Simulation summary

RPBE gives interstitial B next to a vacancy of Ta in TaSi2 [P6222] (in a hole beside the vacant site) (remark: not checked against measurements) a formation energy relative to that of off-center B on Ta's site of -0.75 eV, an E_f − E_f,min for B sites, Ta-rich limit bounded by zero native defect formation energy of 4.47 eV, an E_f − E_f,min for B sites, Si-rich limit bounded by zero native defect formation energy of 0.00 eV and a formation energy relative to the most stable B site, at the midpoint of the chemical potential range of 1.66 eV.